{"compound": "the Σ11 (7 7 10)/(1 1 14)[1-10] asymmetric tilt grain boundary in bcc Mo", "method": "r²SCAN", "remark": "this method missed its lab check", "grain boundary energy [J/m²]": 2.154, "excess volume per area [Å]": 0.26}
{"compound": "Σ77 (645)[11-2] symmetric tilt grain boundary in fcc Al", "method": "GGA-PBEsol", "remark": "the same calculation in r2SCAN missed its lab check", "grain boundary energy [J/m²]": 0.495}
{"compound": "the Σ99 (557)[1-10] symmetric tilt grain boundary in fcc Ir", "method": "GGA-PBEsol", "remark": "the same calculation in r2SCAN missed its lab check; a lower structure may exist", "grain boundary energy [J/m²]": 1.604}
{"compound": "Σ29 (423)[11-2] symmetric tilt grain boundary in bcc W", "method": "r²SCAN", "remark": "this method missed its lab check", "grain boundary energy [J/m²]": 2.697, "excess volume per area [Å]": 0.27}
{"compound": "(213̄1) twin grain boundary in hcp ruthenium", "method": "r²SCAN", "remark": "this method missed its lab check", "grain boundary energy [J/m²]": 1.965, "excess volume per area [Å]": 0.30}
{"compound": "Σ57 (227)[1-10] symmetric tilt grain boundary in fcc Rh", "method": "r²SCAN", "remark": "this method missed its lab check; may include another fault beside the boundary", "grain boundary energy [J/m²]": 1.181, "excess volume per area [Å]": 0.20}